We ran r2SCAN on HSE06 geometries on Al on In's site next to Mo on In's site in bixbyite In2O3 in Ia-3 (charge +1, spin 1, on the In site with 6 O at a mean 2.18 Å and the In site with 6 O at a mean 2.19 Å, about C1 symmetry, nucleus: In with 6 O at 2.16 to 2.28 Å, 3.38 Å from the atom with the most spin) and found that its CQ(¹¹⁵In) is 170 MHz and its Voronoi atomic spin population ρ is 0.013 electrons.